Formula & Space group & Method & Remark & top zone-centre optical mode [1/cm] \\
\hline
Ge4S3Se5 & C2 & PET-OMat-S (machine-learned potential) & without LO-TO splitting & 364 \\